First-principles data

compound  space group  system  method  result
RuTmB2(100)  Pnma  Ru termination above 2 B  r2SCAN  outer atoms move out from slab middle (Ru) -0.16 Å
Al4Y5(100)  C2/m  Y termination above Al  r2SCAN  outer atoms move out from slab middle (Y) -0.14 Å